r2SCAN predicts that PbSnS2 in Amm2 (+1% biaxial strain in the (001) plane) has a hole effective mass (harmonic mean over directions) of 0.221 m_e.
r2SCAN-L gives Ni5LiP in P4/mmm (+3% uniaxial strain along [110]) a calculated band-gap energy of 0.00 eV.
PBEsol gives ordered SrZr0.5Ti0.5O3 in P4/mmm, #123 a median energy of optical excitations of 6.822 eV.
vdW-DF3-opt2 predicts that MgCd2HgS4 in I-42m (+1.6% uniaxial strain along [100], other dimensions held) has a conduction-band effective mass of 0.13 m_e.
PBEsol gives NiAu2 in Cmcm (remark: doubtful: it relaxed to a cell whose proportions differ from the given one's by over 8%) a power reflection coefficient at 589 nm of 62.25 %, an optical constant n at 589 nm of 2.617, an imaginary part of the refractive index at 589 nm of 3.827 and an imaginary part of the refractive index at 193 nm of 1.604.
r2SCAN predicts that Ni8Mg intermetallic in I4/mmm, #139 has a bulk modulus of 178 GPa.
Stillinger-Weber (force field) predicts that Hg2S5SeZn4 in P3m1, #156 (remark: without LO-TO splitting) has a maximum zone-center phonon frequency (no LO-TO splitting) of 457 cm^-1.
HSE03 gives Sn2Te (tin telluride) in Cmcm, #63 a calculated band-gap energy of 0.00 eV.
vdW-DF-cx gives Ta3Zn intermetallic in Pm-3n, #223 (with the lattice vectors of Ta3Au) (remark: doubtful) a mean density of states in a window of roughly ±0.2 eV centred on EF of 1.375 states/eV per atom.
EAM (force field) gives Ti5Ni3Pd3Al intermetallic in Imm2, #44 (pressurized to 9 GPa) (remark: doubtful: it relaxed to a cell whose proportions differ from the given one's by over 8%) a mean atomic volume of 14.5 Å³/atom.
vdW-DF-cx gives Mg2ScAs2 (magnesium scandium arsenide) in P-3m1, #164 (-2% (10-10) biaxial strain) a mean density of states in a window of roughly ±0.2 eV centred on EF of 0.444 states/eV per atom.
PBEsol gives K2SrZn2Se3S in P-1 (remark: doubtful: it relaxed to a cell whose proportions differ from the given one's by over 8%) a conduction-band effective mass of 0.22 m_e.
B3LYP gives Sr4Hf3O10 in I4/mmm a calculated band-gap energy of 5.60 eV.
r2SCAN gives Hf3Pt2NiAl3 intermetallic in P-62m, #189 (uniaxial [0001] strain of +2.4%, laterally clamped) a mean density of states in a window of roughly ±0.2 eV centred on EF of 0.334 states/eV per atom, a ΔE vs. the undeformed cell of 5.884 meV per atom and a σ (uniaxial, tension positive) of 4.107 GPa.
B1WC predicts that Cd2Hg3S2Se3 in Cm (-3.6% biaxial strain in the (100) plane, other dimensions held) has a calculated band-gap energy of 0.60 eV.
HSE06 gives Bi-IV in Cmce, #64 (uniaxial strain ε = +1.5% along [001]) a mean density of states in a window of roughly ±0.2 eV centred on EF of 0.480 states/eV per atom and a σ (uniaxial, tension positive) of 1.030 GPa.
r2SCAN+rVV10 predicts that S7Sb4Si in P-3m1, #164 has a polycrystalline shear modulus in the Voigt-Reuss-Hill approximation of 25.06 GPa, a Young's modulus E in the Hill approximation of 62.04 GPa, an elastic stiffness coefficient c11 of 105.0 GPa, an elastic stiffness coefficient c12 of 29.15 GPa and an elastic stiffness coefficient c13 of 19.55 GPa.
vdW-DF2 gives Pb3Hg3S2Te4 in P4mm (remark: doubtful) an imaginary part of the refractive index at 589 nm of 3.320.
PBEsol gives KBaHgSb (potassium barium mercury antimonide) in P-43m, #215 a conduction-band effective mass of 0.25 m_e.
HSE06+D3(BJ) predicts that Hf2TiTe6 in C2/m (-2% biaxial strain in the (100) plane) has a mean density of states in a window of roughly ±0.2 eV centred on EF of 0.157 states/eV per atom.
HSE06 predicts that WTa5Ti2 intermetallic in P-4m2, #115 has a mean atomic volume of 17.6 Å³/atom.
PBEsol gives W4Ru2CoCu intermetallic in Amm2, #38 (uniaxial strain ε = +1% along [001]) (remark: doubtful) a ΔE vs. the undeformed cell of 1.246 meV per atom.
HSE06 gives Ta2Ir5Rh intermetallic in Amm2, #38 a mean density of states in a window of roughly ±0.2 eV centred on EF of 0.245 states/eV per atom.
HSE06 predicts that fluorite-type PtSn2 (+1.5% (111) biaxial strain) has a calculated band-gap energy of 0.00 eV.